MgHg4Te5 in R3m, (010) surface, 4.6 Å film | r2SCAN | calculated band gap: 1.81 eV
Ti3Sb (311) surface in Pm-3m, 12.4 Å thick layer | SG4 | calculated band gap: 0.00 eV; vs experimental value: bulk Ti3Sb (A15, Pm-3n): band gap 0 eV (a metal, no gap)
V5Mo3 in P4/mmm | HSE06 | calculated band gap: 0.00 eV
MgLaSn (100) surface in P4/nmm, 9.2 Å thick layer | HISS | calculated band gap: 0.00 eV
Li4Sr4AsP3 in Pm | B3LYP | calculated band gap: 2.34 eV
HfZr5N5 in C2/m | HSE06 | calculated band gap: 0.00 eV
ZrCuSn (11-20) surface in P63mc, 8.8 Å thick layer | PBEsol | calculated band gap: 0.00 eV
KNaTl2O2 (010) surface in Cm, 3.5 Å thick layer | SOGGA | calculated band gap: 1.95 eV